Simulation summary

compound & space group & theory & result \\
\hline
B1 Te5 Y6 & C2/m & r2SCAN+rVV10 & interband imaginary permittivity ε″ at 3 eV 6.0; interband imaginary permittivity ε″ at 5 eV 9.5 \\
Cr1 Ga1 Mn1 Pt1 & F-43m & r2SCAN meta-GGA & interband imaginary permittivity ε″ at 0.5 eV 20; interband imaginary permittivity ε″ at 0.75 eV 10; interband imaginary permittivity ε″ at 1 eV 12; interband imaginary permittivity ε″ at 1.25 eV 10; interband imaginary permittivity ε″ at 1.5 eV 10; interband imaginary permittivity ε″ at 2 eV 15 \\
S2 Sc6 Se3 Te1 & C2/m & r2SCAN meta-GGA & interband imaginary permittivity ε″ at 3 eV 2.6; interband imaginary permittivity ε″ at 5 eV 7.5 \\
Sc3ZrPd4 & R-3m & r2SCAN meta-GGA & interband imaginary permittivity ε″ at 3 eV 4.9; interband imaginary permittivity ε″ at 5 eV 14 \\
Nb7 Ti1 & I4/mmm & r2SCAN meta-GGA & interband imaginary permittivity ε″ at 0.5 eV 118; interband imaginary permittivity ε″ at 0.75 eV 33; interband imaginary permittivity ε″ at 1 eV 20; interband imaginary permittivity ε″ at 1.25 eV 17; interband imaginary permittivity ε″ at 1.5 eV 15; interband imaginary permittivity ε″ at 2 eV 15 \\
Al4 La1 Mg8 & I4/mmm & r2SCAN meta-GGA & interband imaginary permittivity ε″ at 0.5 eV 86; interband imaginary permittivity ε″ at 0.75 eV 77; interband imaginary permittivity ε″ at 1 eV 54; interband imaginary permittivity ε″ at 1.25 eV 49; interband imaginary permittivity ε″ at 1.5 eV 41; interband imaginary permittivity ε″ at 2 eV 26 \\
Ag4 In1 Mg3 & R-3m & r2SCAN meta-GGA & interband imaginary permittivity ε″ at 0.5 eV 43; interband imaginary permittivity ε″ at 0.75 eV 20; interband imaginary permittivity ε″ at 1 eV 8.2; interband imaginary permittivity ε″ at 1.25 eV 7.0; interband imaginary permittivity ε″ at 1.5 eV 9.6; interband imaginary permittivity ε″ at 2 eV 22 \\
Al7 Cu4 Y3 & C2/m & r2SCAN meta-GGA & interband imaginary permittivity ε″ at 3 eV 15; interband imaginary permittivity ε″ at 5 eV 7.6 \\
In1 Sc2 Zn5 & Cmcm & r2SCAN meta-GGA & interband imaginary permittivity ε″ at 3 eV 14; interband imaginary permittivity ε″ at 5 eV 9.1 \\
ordered LaMg1.5Zn0.5 & R-3m & r2SCAN meta-GGA & interband imaginary permittivity ε″ at 0.5 eV 76; interband imaginary permittivity ε″ at 0.75 eV 70; interband imaginary permittivity ε″ at 1 eV 54; interband imaginary permittivity ε″ at 1.25 eV 35; interband imaginary permittivity ε″ at 1.5 eV 30; interband imaginary permittivity ε″ at 2 eV 19 \\
Ir1 Sc3 Si3 & C2/m & r2SCAN meta-GGA & interband imaginary permittivity ε″ at 0.5 eV 62; interband imaginary permittivity ε″ at 0.75 eV 42; interband imaginary permittivity ε″ at 1 eV 25; interband imaginary permittivity ε″ at 1.25 eV 19; interband imaginary permittivity ε″ at 1.5 eV 14; interband imaginary permittivity ε″ at 2 eV 14 \\
Ag1 Pt2 Te3 & P-3m1 & r2SCAN meta-GGA & interband imaginary permittivity ε″ at 0.5 eV 22; interband imaginary permittivity ε″ at 0.75 eV 24; interband imaginary permittivity ε″ at 1 eV 24; interband imaginary permittivity ε″ at 1.25 eV 20; interband imaginary permittivity ε″ at 1.5 eV 20; interband imaginary permittivity ε″ at 2 eV 27 \\
Cu1 In5 La1 & P4/mmm & r2SCAN meta-GGA & interband imaginary permittivity ε″ at 3 eV 10; interband imaginary permittivity ε″ at 5 eV 6.1 \\
Ba3 In1 & P63/mmc & r2SCAN meta-GGA & interband imaginary permittivity ε″ at 0.5 eV 36; interband imaginary permittivity ε″ at 0.75 eV 43; interband imaginary permittivity ε″ at 1 eV 28; interband imaginary permittivity ε″ at 1.25 eV 21; interband imaginary permittivity ε″ at 1.5 eV 20; interband imaginary permittivity ε″ at 2 eV 11 \\
C2 Fe1 Mn1 Sc1 & I-4m2 & r2SCAN meta-GGA & interband imaginary permittivity ε″ at 3 eV 13; interband imaginary permittivity ε″ at 5 eV 12 \\
Au2 Ga1 Zn2 & Pmmn & r2SCAN meta-GGA & interband imaginary permittivity ε″ at 3 eV 11; interband imaginary permittivity ε″ at 5 eV 3.9 \\
Ca2 La1 Sc1 & P4mm & r2SCAN meta-GGA & interband imaginary permittivity ε″ at 3 eV 4.9; interband imaginary permittivity ε″ at 5 eV 2.6 \\
Au8 Ca1 & I4/mmm & r2SCAN meta-GGA & interband imaginary permittivity ε″ at 0.5 eV 152; interband imaginary permittivity ε″ at 0.75 eV 70; interband imaginary permittivity ε″ at 1 eV 31; interband imaginary permittivity ε″ at 1.25 eV 15; interband imaginary permittivity ε″ at 1.5 eV 9.5; interband imaginary permittivity ε″ at 2 eV 7.2 \\
B2 MnHg & - & r2SCAN meta-GGA & interband imaginary permittivity ε″ at 0.5 eV 22; interband imaginary permittivity ε″ at 0.75 eV 32; interband imaginary permittivity ε″ at 1 eV 60; interband imaginary permittivity ε″ at 1.25 eV 21; interband imaginary permittivity ε″ at 1.5 eV 13; interband imaginary permittivity ε″ at 2 eV 8.8 \\
Ge4 La3 Zn2 & C2/m & r2SCAN meta-GGA & interband imaginary permittivity ε″ at 0.5 eV 27; interband imaginary permittivity ε″ at 0.75 eV 28; interband imaginary permittivity ε″ at 1 eV 29; interband imaginary permittivity ε″ at 1.25 eV 27; interband imaginary permittivity ε″ at 1.5 eV 25; interband imaginary permittivity ε″ at 2 eV 17 \\
Ga1 N1 Sn1 Sr2 & P21/m & r2SCAN+rVV10 & interband imaginary permittivity ε″ at 0.5 eV 0.01; interband imaginary permittivity ε″ at 0.75 eV 0.06; interband imaginary permittivity ε″ at 1 eV 1.7; interband imaginary permittivity ε″ at 1.25 eV 11; interband imaginary permittivity ε″ at 1.5 eV 14; interband imaginary permittivity ε″ at 2 eV 8.9 \\
Ni1 Ru2 Si1 & P4/mmm & r2SCAN meta-GGA & interband imaginary permittivity ε″ at 0.5 eV 63; interband imaginary permittivity ε″ at 0.75 eV 60; interband imaginary permittivity ε″ at 1 eV 40; interband imaginary permittivity ε″ at 1.25 eV 32; interband imaginary permittivity ε″ at 1.5 eV 30; interband imaginary permittivity ε″ at 2 eV 23 \\
BaSnSe2F & P4/nmm & r2SCAN+rVV10 & interband imaginary permittivity ε″ at 3 eV 8.9; interband imaginary permittivity ε″ at 5 eV 4.5 \\
Ti3C & Immm & r2SCAN meta-GGA & interband imaginary permittivity ε″ at 3 eV 13; interband imaginary permittivity ε″ at 5 eV 9.3 \\